HSE06+D3(BJ) predicts that Bi2OSe2 (space group C2/m) has a mean atomic volume of 24 Å^3/atom.